First-principles data

the reaction Al(CH3)3Cl* → Al(CH3)3* + Cl* on Rh(100)
functional: r2SCAN+rVV10//rev-vdW-DF2
remark: this method puts whole depositions too far uphill
ΔE_r (each adsorbed species calculated separately): -1.82 eV

AlH(dmap)* → AlH* + dmap* over the Al-terminated Ni₂Al₃(101̄1) slab, dmap: 1-dimethylamino-2-propoxide
functional: rev-vdW-DF2
remark: this method puts whole depositions too far uphill
ΔE_r (each adsorbed species calculated separately): -0.15 eV

SiH₃N(CH₃)₂* dissociation to SiH₂N(CH₃)₂* + H* on the Ti₅Si₃(0001) surface exposing both Si and Ti
functional: RPBE//rev-vdW-DF2
remark: not checked against measurements; the program warned about an electronic state
ΔE_r (each adsorbed species calculated separately): -1.10 eV

hydroxylated monoclinic ZrO₂(001) surface bearing 7.5 bridging OH per nm², reaction O-H* + O-Zr(C5H5)(NMe2)2* → (O)2Zr(C5H5)(NMe2)* + HNMe2 (later ligand exchange; following O-H* + ZrCp(NMe2)3 → O-Zr(C5H5)(NMe2)2* + HNMe2; the grafted Zr is bonded to two O and one OH of the surface), simulation box cross-sectional area: 1.07 nm2
functional: rev-vdW-DF2//r2SCAN+rVV10
remark: not checked against measurements
energy of the separated products relative to the initial state: 0.08 eV
E_rxn to the separated products, at the best site found: 0.01 eV
energy change to the adsorbed products, before desorption: -1.17 eV
desorption energy E_des of the gaseous product: 1.25 eV

reaction TiCpCl3* + SiCl3* → TiCpCl2* + SiCl4* on Si/Ti-terminated C54-TiSi2(131) (axes a < b < c)
functional: rev-vdW-DF2
remark: this method puts whole depositions too far uphill
ΔE_r (each adsorbed species calculated separately): 1.05 eV

loss of one F atom from adsorbed SiF₂N(CH₃)₂ to the surface, forming SiFN(CH₃)₂* and F*, on Si-terminated Mo₅Si₃(110)
functional: r2SCAN+rVV10//rev-vdW-DF2
remark: not checked against measurements
ΔE_r (each adsorbed species calculated separately): 0.55 eV

decomposition of adsorbed Al(CH₃)F to adsorbed AlF and adsorbed CH₃ on Al/Ru-terminated RuAl(110)
functional: optB88-vdW//rev-vdW-DF2
remark: this method puts whole depositions too far uphill
ΔE_r (each adsorbed species calculated separately): -0.16 eV

reaction Al(N(CH3)2)3I* → Al(N(CH3)2)2I* + N(CH3)2* on Al/Cu-terminated η2-CuAl(001) (axes b < c < a)
functional: RPBE//rev-vdW-DF2
remark: this method puts whole depositions too far uphill
ΔE_r (each adsorbed species calculated separately): -0.57 eV

otherwise H-terminated Si(111), reaction F* + H* → HF(g) (recombinative desorption) at two neighbouring top atoms (Si-F and Si-H), slab model with a 1.15 nm² lateral cell
functional: r2SCAN+rVV10
remark: not checked against measurements
reaction energy including product desorption: 3.34 eV

hydrogenated amorphous silicon carbide (SiC:H) with 42% H (modelled as Si40C44H60), reaction Si-H + HBr → Si-Br + H2 of one molecule with one Si-H bond, at one 1.49 Å bond picked as typical, with the attacked Si bonded to 2 H and 2 C, and the leaving H to 1 Si
functional: rev-vdW-DF2 on r2SCAN+rVV10 geometries
remark: the same calculation in r2SCAN+rVV10 missed its lab check on reaction energies; the glass is a bond-switching model
reaction energy ΔE (from the isolated molecule and bare glass, byproduct released as gas, negative if favorable): -0.12 eV

acetylacetonate dissociation into CH₃C(O)CC(CH₃)O and H on the Co/Si-terminated (110) surface of CoSi₂, acac: acetylacetonate
functional: RPBE//rev-vdW-DF2
remark: not checked against measurements; the surface itself rearranges
ΔE_r (each adsorbed species calculated separately): 0.23 eV

ScF3(100) at its fivefold site, ligand transfer F* + Zn(CH3)2 → CH3* + ZnF(CH3), which hands CH3 to a top Sc atom (originally bonded to 5 F), 1.62 nm² cell
functional: RPBE//r2SCAN+rVV10
remark: not checked against measurements; the product has a lower form
overall reaction energy, separated reactants to separated products: 2.12 eV

amorphous Si2N2O with 1.7 NH2, 3.4 OH and 3.4 NH per nm², reaction NH2* + MeOH → OMe* + NH3 (surface group's replacement), simulation box cross-sectional area: 1.18 nm2
functional: rev-vdW-DF2//r2SCAN+rVV10
remark: not checked against measurements; one patch of a glass that a learned potential made
E_rxn at the preferred site among those considered (non-interacting reactants to non-interacting products): -0.58 eV

decomposition of SiH₄* to SiH₃* + H* over silicon-terminated Mo₃Si(110) with preadsorbed fluorine (17.7 atoms/nm²), slab area 1.35 × 10⁻¹⁴ cm² per cell
functional: optB88-vdW//rev-vdW-DF2
remark: not checked against measurements; the surface itself rearranges; it may split as it lands; the layer rearranges into a higher form than its reference, and a lower one may exist
ΔE_r (each adsorbed species calculated separately): 1.63 eV

bond scission in adsorbed CH₃CH(CH₂)NCHCH yielding CH₃C(CH₂)NCHCH* + H* on the Ni/Si termination of NiSi(010) (Miller indices for b < a < c)
functional: RPBE//rev-vdW-DF2
remark: not checked against measurements
ΔE_r (each adsorbed species calculated separately): 0.25 eV

InGaZnO₄ with an amorphous structure, reaction Zn-O + HBr → Zn-Br + H-O of one molecule with one Zn-O bond, d(Zn–O) = 1.97 Å, chosen as typical, attacked ZnO_4 site, leaving O coordinated by 1 Zn, 1 Ga and 2 In (104°, 106°, 112° to the bond)
functional: PBE0-D3(BJ) on r2SCAN+rVV10 geometries
remark: the same calculation in r2SCAN+rVV10 missed its lab check on reaction energies; a learned potential made the glass; other bonds change too; the search is unsure in glasses with a metal; the molecule falls apart with no barrier; includes a lasting rearrangement of the glass
energy of the product minus that of the free molecule plus the empty glass: 0.85 eV

reaction cyclo[CCCHCHCH]* → CCHCHCHC* on Al/Cu-terminated θ-CuAl2(101)
functional: r2SCAN+rVV10//rev-vdW-DF2
remark: not checked against measurements
ΔE_r (each adsorbed species calculated separately): 0.74 eV

surface reaction HF_ads + O_ads → OH_ads + F_ads on Pt(111)
functional: r2SCAN+rVV10//rev-vdW-DF2
remark: not checked against measurements
ΔE_r (each adsorbed species calculated separately): 0.45 eV

reaction Ir(cod)(Cp)* → Ir(cyclo[CCHCHCHCH])(cod)* + H* on Ir(211), cod: 1,5-cyclooctadiene
functional: r2SCAN+rVV10//rev-vdW-DF2
remark: this method puts whole depositions too far uphill; an adsorbate's ring lies on the surface, and has nearly left its metal
ΔE_r (each adsorbed species calculated separately): -1.67 eV

the reaction CH3NC(CH3)(O)NCH2* → CH3NC(CH3)O* + CH2N* on Co(0001)
functional: RPBE//rev-vdW-DF2
remark: not checked against measurements
ΔE_r (each adsorbed species calculated separately): -1.64 eV

reaction Al(CH₃CH(CH₂)CH₃)2(Cp)* → Al(CH₃CH(CH₂)CH₃)(Cp)* + CH₃CH(CH₂)CH₃* on Al-terminated NiAl(100)
functional: RPBE//rev-vdW-DF2
remark: this method puts whole depositions too far uphill; a bond is so stretched that an adsorbate may be little more than its pieces; an adsorbate's ring lies on the surface, and has nearly left its metal
ΔE_r (each adsorbed species calculated separately): -0.66 eV

Si₄O₅N₂ with an amorphous structure, reaction Si-N + HBr → Si-Br + H-N of one molecule with one Si-N bond, one scissile bond of 1.62 Å selected for a low-lying transition state, with 4 N around the target Si and 2 Si around the leaving N, whose other bond is at 142° to it
functional: r2SCAN on r2SCAN+rVV10 geometries
remark: the same calculation in r2SCAN+rVV10 missed its lab check on reaction energies; a learned potential made the glass; the attacked bond doesn't fully break
energy of the product minus that of the free molecule plus the empty glass: -0.35 eV

amorphous silicon oxyfluoride (SiOF) whose F atomic fraction is 7% (represented by Si₃₆F₈O₆₈), reaction Si-O + HBr → Si-Br + H-O of one molecule with one Si-O bond, at one 1.59 Å bond picked as typical, with the attacked Si bonded to 1 F and 3 O, and the leaving O to 2 Si at an angle of 153° to the bond
functional: r2SCAN on r2SCAN+rVV10 geometries
remark: the same calculation in r2SCAN+rVV10 missed its lab check on reaction energies; the glass is a bond-switching model; the attacked bond doesn't fully break
energy of the product minus that of the free molecule plus the empty glass: 1.48 eV

elementary step *WF₆ + *AlH₃ → *WF₅ + *AlH₃F on the W(110) surface
functional: rev-vdW-DF2
remark: this method puts whole depositions too far uphill; an adsorbed state has a lower form, perhaps behind a barrier
ΔE_r (each adsorbed species calculated separately): -2.95 eV